DFT results

According to rev-vdW-DF2, the reaction cyclo[C(CHC)CHCCHCHCH]* + O* → cyclo[C(CHC)CCCHCHCH]* + OH* on Ru(10-11) (remark: this method missed its lab check; the barrier may be too low, as DFT didn't follow the whole path) has a ΔE‡ from the separately adsorbed reactants of 1.68 eV.
According to optB88-vdW//rev-vdW-DF2, MoO2Br2* + SiH3* → MoO2Br* + SiH3Br* on Mo(111) (remark: the same calculation in rev-vdW-DF2 missed its lab check; only an estimate, as no saddle converged) has a ΔE‡ from the separately adsorbed reactants of 2.03 eV.